First-principles data

Crystal & Symmetry & Case & Theory & Remark & Substitution energy [eV] \\
\hline
beta-molybdenum disilicide & P6222 & substitutional Au on the Si site, substituted fraction x = 1/18 & r²SCAN+rVV10 & doubtful & 2.04 \\